DFT results

a shorted capacitor of wurtzite Al0.67Sc0.33N (0001) between Pt(111) electrodes, 8 cation planes thick, ordered alloy with zigzag chains of the rarer cation, fcc Pt strained to fit the film, abrupt single-domain model, with Sc in place of all the outermost cations at its top interface, at the bottom electrode
functional: PBEsol on r2SCAN+rVV10 geometries
remark: the same calculation in r2SCAN+rVV10 missed its lab check; a band edge may be pinned at the Fermi level; includes any change in the interface's bonding
change in the electron barrier on polarization switching (pointing away from the electrode minus toward it): -0.14 eV

orthorhombic (Pca2_1) Hf0.5Zr0.5O2(001) ferroelectric capacitor with Ti-terminated TiN(111) electrodes at zero bias, 8 cation planes thick, ordered alloy, rock-salt TiN strained to fit the film, single domain, polarization counted from cubic fluorite, with Sn in place of all the outermost cations at its top interface, at the top electrode
functional: RPBE on r2SCAN+rVV10 geometries
remark: the same calculation in r2SCAN+rVV10 missed its lab check; an interface reacted; includes any change in the interface's bonding
change in the electron barrier on polarization switching (pointing away from the electrode minus toward it): 0.76 eV

wurtzite-type Al0.67Sc0.33N(0001) capacitor with Ti-terminated TiN(111) electrodes at zero bias, 8 cation planes thick, ordered alloy with zigzag chains of the rarer cation, rock-salt TiN strained to fit the film, abrupt single-domain model, with 1 N removed and 1 O added for each outermost cation at its top interface, at the top electrode
functional: RPBE on r2SCAN+rVV10 geometries
remark: the same calculation in r2SCAN+rVV10 missed its lab check; the electrode is strained by up to 5.6%; a band edge is near the Fermi level in r2SCAN+rVV10, so carriers may spill into the film; includes any change in the interface's bonding
change in the electron barrier on polarization switching (pointing away from the electrode minus toward it): 0.92 eV

polar orthorhombic Hf0.5Zr0.5O2(111) thin film (space group Pca2_1) with rhodium (111) top and bottom electrodes shorted together, 10 cation planes thick, ordered alloy, fcc Rh strained to fit the film, abrupt single-domain model, polarization counted from cubic fluorite
functional: PBEsol on r2SCAN+rVV10 geometries
remark: the same calculation in r2SCAN+rVV10 missed its lab check; includes any change in the interface's bonding
change in the electron barrier on polarization switching (pointing away from the electrode minus toward it): -0.09 eV